When SnCdS2 [P4/mmm] (lattice fixed to that of SnGeS2) is calculated with DFT (PBEsol) (remark: doubtful), the mean Fermi velocity is 6.641 10⁵ m/s.

We ran DFT (PBEsol) on D019 Ti3Sn and found that its lattice constant a is 5.838 Å, its lattice constant c is 4.700 Å, its density is 6.281 g/cm³ and its mean distance to the nearest neighbour is 2.881 Å. Measurements on Ti3Sn (P63/mmc) find a = 5.916, c = 4.764 Å (D0_19, Ni3Sn type) and a density of 6 g/cm³.

We ran DFT-LDA on MgSnGe2O7 [C2] and found that its mean electron effective mass is 0.30 electron masses.

When CdZnO2 [P3m1] (-0.75% biaxial strain in the (0001) plane) is calculated with revPBE, the energy relative to the unstrained cell is 0.580 meV/atom and the mean in-plane stress, positive in tension is -0.775 GPa.

We ran DFT (PBEsol) on a 2D sheet of bismuth(III) selenide and found that its lowest optical phonon at the zone centre (negative if imaginary) is 40.75 cm⁻¹.

We ran HSEsol on a 2D sheet of boron nitride (in-plane strain: +0.75%, biaxial) and found that its ionization potential is 6.7 eV.

When LaSn2Pb [P4/mmm] is calculated with DFT-LDA (remark: doubtful), the mean Fermi velocity is 5.289 10⁵ m/s.

We ran DFT (PBEsol) on Pb2SbVO6 [Amm2] and found that its volume is 13 Å³ per atom.